DFT results

Task: estimate the r²SCAN result for a Ga atom (neighbours O at 1.86, 1.88, 1.91, 2.02 and 2.06 Å; nearest metal Ga at 2.90 Å; 4.49 Å from the defect) at an O vacancy holding one H (charge 0; as H on metal; the missing O was bonded to 3 Ga; nearest metals Ga at 1.4 Å, Ga at 1.8 Å, Ga at 2.6 Å, Ga at 3.4 Å and Ga at 3.5 Å) in non-crystalline Ga2O3 (remark: a learned potential made the glass; this form is never the stable one in HSE06).
Answer: s-orbital spin population in the atom's PAW sphere 0.002 electrons, p-orbital spin population in the atom's PAW sphere 0.003 electrons and local d spin magnetization in the PAW sphere 0.002 electrons

Task: estimate the r²SCAN result for an In atom (neighbours O at 2.12, 2.12, 2.16, 2.16, 2.18 and 2.57 Å; nearest metal Ga at 2.86 Å; 4.51 Å from the defect) at an O vacancy (charge +1; the missing O was bonded to 1 In, 1 Ga and 2 Zn; nearest metals Ga at 1.9 Å, Zn at 2.0 Å, Zn at 2.3 Å, In at 2.5 Å and Zn at 3.0 Å) in amorphous InGaZnO4 (cooled at 3 K/ps) (remark: a learned potential made the glass; this form is never the stable one in HSE06).
Answer: s-orbital spin population in the atom's PAW sphere 0.003 electrons, p-orbital spin population in the atom's PAW sphere 0.001 electrons and local d spin magnetization in the PAW sphere 0.000 electrons

Task: estimate the LAK on r2SCAN geometries result for a Ga atom (neighbours O at 1.86, 1.86, 1.89 and 1.94 Å; nearest metal Ga at 3.09 Å; 4.28 Å from the defect) at an O vacancy (charge +1; the missing O was bonded to 2 Ga and 2 Zn; nearest metals Ga at 1.8 Å, Ga at 2.0 Å, Zn at 2.5 Å, Zn at 2.5 Å and Zn at 2.8 Å) in a-GaZnO (Ga:Zn = 2:1) (remark: a learned potential made the glass; this form is never the stable one in HSE06).
Answer: s-orbital spin population in the atom's PAW sphere 0.020 electrons, p-orbital spin population in the atom's PAW sphere 0.012 electrons and local d spin magnetization in the PAW sphere 0.001 electrons

Q: What does r²SCAN give for an In atom (neighbours O at 2.05, 2.11, 2.15 and 2.17 Å; nearest metal Ga at 3.38 Å; 2.2 Å from the defect) at an O vacancy (charge +1; the missing O was bonded to 2 In and 1 Ga; nearest metals Ga at 1.8 Å, In at 2.2 Å, In at 2.2 Å, Ga at 3.3 Å and Ga at 3.5 Å) in amorphous 1:1:2 indium-gallium-zinc oxide (remark: a learned potential made the glass; it may ionize in a larger cell; this form is never the stable one in HSE06)?
A: The s-orbital spin population in the atom's PAW sphere is 0.015 electrons, the p-orbital spin population in the atom's PAW sphere is 0.002 electrons and the local d spin magnetization in the PAW sphere is 0.001 electrons.

Q: What does LAK on r2SCAN geometries give for an O atom (neighbours Ga at 1.83 Å (which has 5 O), Zn at 1.88 Å (4 O), In at 2.12 Å (6 O); 2.44 Å from the defect) at interstitial H (charge 0; as H on metal; nearest metals Zn at 1.7 Å, Zn at 2.0 Å, In at 3.1 Å, Ga at 3.1 Å and Zn at 3.3 Å) in amorphous 2:1:2 indium-gallium-zinc oxide (remark: a learned potential made the glass; the structure isn't a minimum in HSE06; this form is never the stable one in HSE06)?
A: The s-orbital spin population in the atom's PAW sphere is 0.006 electrons and the p-orbital spin population in the atom's PAW sphere is 0.154 electrons.

Task: estimate the LAK on r2SCAN geometries result for an O atom (neighbours Ga at 1.83 Å (which has 4 O), Zn at 2.07 Å (4 O), Zn at 2.07 Å (4 O), Zn at 2.08 Å (3 O); 3.25 Å from the defect) at an O vacancy (charge +1; the missing O was bonded to 2 Ga and 1 Zn; nearest metals Ga at 1.5 Å, Ga at 2.0 Å, Zn at 2.1 Å, Ga at 3.3 Å and Ga at 3.4 Å) in a-GaZnO (Ga:Zn = 1:1) (remark: a learned potential made the glass; this form is never the stable one in HSE06).
Answer: s-orbital spin population in the atom's PAW sphere 0.004 electrons and p-orbital spin population in the atom's PAW sphere 0.051 electrons

Task: estimate the HSE06 on r2SCAN geometries result for an H atom (no metal; nearest O at 2.75 and 2.83 Å; H at 0.746 Å) at an O vacancy holding two H (charge +1; as H2; the missing O was bonded to 3 Ga; nearest metals Ga at 1.7 Å, Ga at 2.6 Å, Ga at 2.8 Å, Ga at 2.9 Å and Ga at 3.4 Å) in amorphous Ga-Zn oxide (Ga:Zn = 5:1) (remark: a learned potential made the glass; this form is never the stable one in HSE06).
Answer: s-orbital spin population in the atom's PAW sphere 0.001 electrons

Task: estimate the r²SCAN result for a Ga atom (neighbours O at 1.86, 1.86 and 1.88 Å; nearest metal Zn at 3.05 Å; 1.71 Å from the defect) with the most spin in its sphere at an O vacancy (charge +1; the missing O was bonded to 1 In, 1 Ga and 1 Zn; nearest metals Ga at 1.7 Å, Zn at 2.0 Å, In at 2.5 Å, Ga at 3.1 Å and In at 3.4 Å) in amorphous 1:3:2 indium-gallium-zinc oxide (remark: a learned potential made the glass; this form is never the stable one in HSE06).
Answer: s-orbital spin population in the atom's PAW sphere 0.079 electrons, p-orbital spin population in the atom's PAW sphere 0.089 electrons and local d spin magnetization in the PAW sphere 0.013 electrons